Calculated properties

[DFT (r2SCAN)] tetragonal Pt2PdAl (space group P4/mbm): unsigned quadrupole coupling constant (QCC) of Al = 11.9 MHz, highest nuclear quadrupole resonance frequency of aluminum = 3.51 MHz
[DFT (r2SCAN)] Sr2Rh4GaSn3 (space group P-4m2): unsigned quadrupole coupling constant (QCC) of Ga = 1.55 MHz, highest nuclear quadrupole resonance frequency of gallium = 0.773 MHz
[r2SCAN+U] SrLaCuSbO6 (space group Pc): unsigned quadrupole coupling constant (QCC) of La = 45.5 MHz, highest nuclear quadrupole resonance frequency of lanthanum = 9.68 MHz, copper electric field gradient (Vzz) = -19.5 ×10²¹ V/m², asymmetry parameter η of the Cu EFG tensor = 0.06, unsigned quadrupole coupling constant (QCC) of Cu = 104 MHz, highest nuclear quadrupole resonance frequency of copper = 51.9 MHz
[DFT (r2SCAN)] rhombohedral PtBi2S (space group R-3m): unsigned quadrupole coupling constant (QCC) of S = 2.14 MHz, highest nuclear quadrupole resonance frequency of sulfur = 1.07 MHz
[DFT (r2SCAN)] cubic Nb4Ru7Ge6 (space group Im-3m): unsigned quadrupole coupling constant (QCC) of Ge = 1.72 MHz, highest nuclear quadrupole resonance frequency of germanium = 0.287 MHz
[DFT (r2SCAN)] orthorhombic NbRuRhPd (space group Pmmm): unsigned quadrupole coupling constant (QCC) of Ru = 46.0 MHz, highest nuclear quadrupole resonance frequency of ruthenium = 13.3 MHz, rhodium electric field gradient (Vzz) = 2.95 ×10²¹ V/m², asymmetry parameter η of the Rh EFG tensor = 0.77, palladium electric field gradient (Vzz) = -2.16 ×10²¹ V/m², asymmetry parameter η of the Pd EFG tensor = 0.66
[DFT (r2SCAN)] tetragonal RuIrPdPt (space group P4mm): unsigned quadrupole coupling constant (QCC) of Pd = 41.7 MHz, highest nuclear quadrupole resonance frequency of palladium = 12.5 MHz
[DFT (r2SCAN)] monoclinic MnPdCu4 (space group C2/m): unsigned quadrupole coupling constant (QCC) of Pd = 60.7 MHz, highest nuclear quadrupole resonance frequency of palladium = 17.1 MHz
[DFT (r2SCAN)] orthorhombic NbVNiIr (space group Pmmm): unsigned quadrupole coupling constant (QCC) of V = 1.36 MHz, highest nuclear quadrupole resonance frequency of vanadium = 0.292 MHz, nickel electric field gradient (Vzz) = -2.12 ×10²¹ V/m², asymmetry parameter η of the Ni EFG tensor = 0.10, unsigned quadrupole coupling constant (QCC) of Ni = 8.31 MHz, highest nuclear quadrupole resonance frequency of nickel = 4.16 MHz
[DFT (r2SCAN)] SrMg2Al (space group Cmcm): unsigned quadrupole coupling constant (QCC) of Mg = 2.74 MHz, highest nuclear quadrupole resonance frequency of magnesium = 0.808 MHz, aluminum electric field gradient (Vzz) = 0.84 ×10²¹ V/m², asymmetry parameter η of the Al EFG tensor = 0.52, unsigned quadrupole coupling constant (QCC) of Al = 2.97 MHz, highest nuclear quadrupole resonance frequency of aluminum = 0.849 MHz
[r2SCAN+U+rVV10] NaYCoCl6 (space group P-31c): unsigned quadrupole coupling constant (QCC) of Cl = 13.0 MHz, highest nuclear quadrupole resonance frequency of chlorine = 7.02 MHz
[DFT (r2SCAN)] HfNiZn2 (space group Cmcm): unsigned quadrupole coupling constant (QCC) of Ni = 16.3 MHz, highest nuclear quadrupole resonance frequency of nickel = 9.28 MHz
[DFT (r2SCAN)] Mg2AuAl (space group P63/mmc): unsigned quadrupole coupling constant (QCC) of Al = 16.5 MHz, highest nuclear quadrupole resonance frequency of aluminum = 4.94 MHz
[DFT (r2SCAN)] SrMnRhO6 (space group P312): unsigned quadrupole coupling constant (QCC) of Mn = 8.08 MHz, highest nuclear quadrupole resonance frequency of manganese = 2.42 MHz, rhodium electric field gradient (Vzz) = 3.84 ×10²¹ V/m², asymmetry parameter η of the Rh EFG tensor = 0.00, oxygen electric field gradient (Vzz) = 5.17 ×10²¹ V/m², asymmetry parameter η of the O EFG tensor = 0.63
[DFT (r2SCAN)] hexagonal HfTi3Al3 (space group P6_3/m): unsigned quadrupole coupling constant (QCC) of Ti = 14.8 MHz, highest nuclear quadrupole resonance frequency of titanium = 3.18 MHz, aluminum electric field gradient (Vzz) = 1.54 ×10²¹ V/m², asymmetry parameter η of the Al EFG tensor = 0.63, unsigned quadrupole coupling constant (QCC) of Al = 5.45 MHz, highest nuclear quadrupole resonance frequency of aluminum = 1.53 MHz
[DFT (r2SCAN)] BaAuGaGe2 (space group I-4m2): unsigned quadrupole coupling constant (QCC) of Ga = 26.7 MHz, highest nuclear quadrupole resonance frequency of gallium = 13.3 MHz, germanium electric field gradient (Vzz) = -4.84 ×10²¹ V/m², asymmetry parameter η of the Ge EFG tensor = 0.65, unsigned quadrupole coupling constant (QCC) of Ge = 22.9 MHz, highest nuclear quadrupole resonance frequency of germanium = 3.69 MHz
[DFT (r2SCAN)] trigonal TiO2 (space group P3_121): unsigned quadrupole coupling constant (QCC) of O = 1.07 MHz, highest nuclear quadrupole resonance frequency of oxygen = 0.319 MHz
[DFT (r2SCAN)] monoclinic Ag3HfBr2F6 (space group C2/m): unsigned quadrupole coupling constant (QCC) of Br = 185 MHz, highest nuclear quadrupole resonance frequency of bromine = 95.4 MHz
[r2SCAN+rVV10] monoclinic AgSeS2O8 (space group C2/m): unsigned quadrupole coupling constant (QCC) of S = 9.26 MHz, highest nuclear quadrupole resonance frequency of sulfur = 4.81 MHz
[DFT (r2SCAN)] tetragonal ScCo4Ge2 (space group P4_2/mnm): unsigned quadrupole coupling constant (QCC) of Co = 20.2 MHz, highest nuclear quadrupole resonance frequency of cobalt = 4.29 MHz, germanium electric field gradient (Vzz) = -4.19 ×10²¹ V/m², asymmetry parameter η of the Ge EFG tensor = 0.02, unsigned quadrupole coupling constant (QCC) of Ge = 19.9 MHz, highest nuclear quadrupole resonance frequency of germanium = 3.31 MHz
[r2SCAN+rVV10] monoclinic Ba2LaAg5Se6 (space group C2/m): unsigned quadrupole coupling constant (QCC) of La = 16.6 MHz, highest nuclear quadrupole resonance frequency of lanthanum = 3.30 MHz
[r2SCAN+rVV10] monoclinic Tl3CrSb2Se6 (space group C2/m): unsigned quadrupole coupling constant (QCC) of Sb = 17.4 MHz, highest nuclear quadrupole resonance frequency of antimony = 5.18 MHz
[r2SCAN+rVV10] Fr3RbS2 (space group P-4m2): unsigned quadrupole coupling constant (QCC) of S = 1.70 MHz, highest nuclear quadrupole resonance frequency of sulfur = 0.977 MHz
[DFT (r2SCAN)] hexagonal Ca3PtGa3Ge2 (space group P-62m): unsigned quadrupole coupling constant (QCC) of Ga = 28.3 MHz, highest nuclear quadrupole resonance frequency of gallium = 14.4 MHz, germanium electric field gradient (Vzz) = -17.1 ×10²¹ V/m², asymmetry parameter η of the Ge EFG tensor = 0.00, unsigned quadrupole coupling constant (QCC) of Ge = 81.1 MHz, highest nuclear quadrupole resonance frequency of germanium = 13.5 MHz